DFT results

Calculations on Bi incorporated on the Fe sublattice (site 1 of 2) in Fe$_{3}$O$_{4}$ (iron oxide) in #38 (1 of 18 replaced) with hybrid DFT (HSE06) yield a total magnetization of the cell of 5 Bohr magnetons and a maximum atom-resolved spin moment of 4.106 Bohr magnetons.

With mBEEF, we obtain for MgCdZnTe3 in Cm an orientationally averaged effective hole mass (harmonic average) of 0.347 m0.

With BEEF-vdW, we obtain for the neutral Ba vacancy (site 1 of 2) in KBa$_{2}$TlI$_{6}$ (potassium barium thallium iodide) in #146 (30-site supercell) a calculated largest eigenvalue gap in the neighborhood of the Fermi level of 3.384 eV and a calculated highest occupied to lowest unoccupied eigenvalue gap of 0.033 eV.

Calculations on the neutral La vacancy in La-Rh-Cu compound LaRh$_{2}$Cu$_{4}$ in #139 (vs. pure elements, 28 atoms/cell) with DFT (r2SCAN) yield a defect formation energy of 3.4 eV.

With DFT (PBEsol), we obtain for the Sc-Hf-Rh-Co compound ScHfRhCo in #216 an elastic tensor component C$_{12}$ of 138.3 GPa, an elastic tensor component C$_{44}$ of 60.27 GPa, a maximum atom-resolved spin moment of 0.554 Bohr magnetons, a VRH Poisson's ratio of 0.369, a polycrystalline longitudinal elastic wave velocity v$_{l}$ of 4.646 km/s and a polycrystalline transverse sound velocity of 2.118 km/s.

Calculations on the (010) surface of Cs2Li3At5 in C2/m (4.8 Å film) with DFT (PBEsol) yield a calculated VBM–CBM gap of 3.6 eV.

With hybrid DFT (HSE06), we obtain for the (100) surface of PdAl3 in Pnma (13.4 Å film) a calculated VBM–CBM gap of 0.0 eV.

Calculations on the (100) surface of Zn-Al compound Zn$_{7}$Al in #139 (thickness t = 5.8 Å) with HISS yield a calculated VBM–CBM gap of 0.0 eV.

Experimentally, undoped LiNbO3 (ferroelectric, R3c) has an optical gap of 3.78 eV (direct, optical absorption). Calculations on In incorporated on the Li sublattice in ferroelectric LiNbO$_{3}$ (1 of 8 replaced) with hybrid DFT (HSE06) (remark: doubtful: the moment doesn't fit the electron count, so bands are partly filled on this k-mesh) yield a calculated largest eigenvalue gap in the neighborhood of the Fermi level of 4.289 eV, a calculated highest occupied to lowest unoccupied eigenvalue gap of 0.000 eV, a total magnetization of the cell of 0.750 Bohr magnetons and a maximum atom-resolved spin moment of 0.191 Bohr magnetons.

With HISS+SOC, we obtain for the (0001) surface of K2NbCl6 in P-3m1 (11.3 Å film) a density of states within about 0.2 eV of the Fermi energy of 0.570 states/eV per atom.

With DFT-LDA, we obtain for TiHfPt$_{2}$Se$_{8}$ (titanium hafnium platinum selenide) in #10 a density of states within about 0.4 eV of the Fermi energy of 0.336 states/eV per atom.

Calculations on the Ru-Sn compound RuSn$_{4}$ in #68 with DFT (PBEsol) (remark: doubtful) yield a density of states within about 0.2 eV of the Fermi energy of 0.546 states/eV per atom.

Calculations on L21 ScPd$_{2}$Al with hybrid DFT (HSE06) yield a calculated VBM–CBM gap of 0.0 eV.

With DFT (r2SCAN), we obtain for Sc8Pt4Cu2ZnCd in P2/m a calculated VBM–CBM gap of 0.0 eV.

With MACE-MPA-0 (machine-learned potential), we obtain for the neutral vanadium vacancy (14-fold site) in V-W-Mn compound V$_{3}$WMn$_{4}$ in #47 (vs. pure elements, 32 atoms/cell) a defect formation energy of 3.2 eV.

With DFT (r2SCAN), we obtain for the Y-Fe-Al-Sn compound Y$_{3}$FeAl$_{3}$Sn$_{2}$ in #189 an average volume per atom of 22 Å³ per atom.

Calculations on the (110) surface of CdSnSb$_{2}$ (cadmium tin antimonide) in #122 (thickness t = 13.8 Å) with HISS+SOC yield a calculated minimum direct band gap of 0.979 eV.

Calculations on the (100) surface of Nb-Ru-Ni compound Nb$_{4}$Ru$_{5}$Ni in #12 (thickness t = 13.4 Å) with DFT (r2SCAN) yield a WF of 3.7 eV.

Calculations on Cs$_{4}$CrS$_{4}$ (cesium chromium sulfide) in #121 with DFT (r2SCAN) yield an average volume per atom of 37 Å³ per atom.

Calculations on Co incorporated on the Fe sublattice (next to 8 Fe and 4 Ni) in Mn-Fe-Pt-Ni compound MnFe$_{6}$Pt$_{2}$Ni in #99 (with 16.7% cobalt) with DFT (PBEsol) yield a density of states within about 0.4 eV of the Fermi energy of 1.072 states/eV per atom, a spin polarization around the Fermi energy of -26.99 %, a total magnetization of the cell of 15.08 Bohr magnetons and a maximum atom-resolved spin moment of 2.878 Bohr magnetons.

Calculations on a (010) thin film of Sc-Fe-Ga compound Sc$_{4}$FeGa (thickness t ≈ 12 Å (ordered-cell indices), Hf substitution at the outermost Sc sites) with hybrid DFT (HSE06) yield a calculated VBM–CBM gap of 0.0 eV.

With hybrid DFT (HSE06), we obtain for Au incorporated on the Pd sublattice in Pd-In compound Pd$_{3}$In$_{7}$ in #229 (1 of 12 replaced) (remark: doubtful) a density of states within about 0.4 eV of the Fermi energy of 0.182 states/eV per atom.

Calculations on the (10$\bar{1}$0) surface of Sc-Co-In compound Sc$_{3}$CoIn in #194 (thickness t = 11.8 Å) with DFT (r2SCAN) yield an average distance from each atom to its closest neighbor of 2.574 Å, a film thickness measured between the outermost atomic centers of 10.28 Å and a shortest interatomic contact of 2.327 Å.

With BEEF-vdW, we obtain for a neutral Zr vacancy (site 2 of 2) in CaZr3N4 in P63/mmc (48-atom cell, from the pure elements) (remark: doubtful: it includes the strain energy of another functional's geometry) a defect formation energy of 4.2 eV.

With DFT (r2SCAN), we obtain for As incorporated on the Se sublattice in Zn$_{3}$Se$_{2}$Te in #44 (1 of 10 replaced) an energy of substitution of 2.0 eV.

With DFT (PBEsol), we obtain for scheelite-type CsTcO$_{4}$(001) surface in #88 (thickness t = 13.9 Å) a calculated VBM–CBM gap of 3.7 eV.

Calculations on Ge5Si2C in Cmm2 with GFN1-xTB (tight binding) yield a density of states within about 0.4 eV of the Fermi energy of 0.251 states/eV per atom.

With rev-vdW-DF2, we obtain for a neutral S-on-W antisite in TaWS2Se2 in P3m1 (24-atom cell, from the pure elements) a defect formation energy of 5.2 eV.

With DFT (PBEsol), we obtain for the (11$\bar{2}$0) surface of Ba-Ni compound BaNi$_{3}$ in #166 (thickness t = 8.1 Å) a density of states within about 0.2 eV of the Fermi energy of 1.389 states/eV per atom.

With r²SCAN-L, we obtain for the neutral P vacancy (3-fold site) in Sc$_{2}$Ni$_{12}$P$_{7}$ (scandium nickel phosphide) in #174 (vs. pure elements, 42 atoms/cell) (remark: doubtful: it includes the strain energy of another functional's geometry) a defect formation energy of 1.5 eV.

Calculations on La incorporated on the Zr sublattice in ZrGe$_{2}$O$_{6}$ in #15 (1 of 4 replaced) with rev-vdW-DF2 yield a total magnetization of the cell of 1 Bohr magnetons and a maximum atom-resolved spin moment of 0.204 Bohr magnetons.

Calculations on a neutral C interstitial in Sr-Au-Ga compound SrAu$_{2}$Ga$_{2}$ in #129 (30-site supercell) with DFT (r2SCAN) yield a displacement d$_{max}$ of the most displaced host atom of 0.462 Å.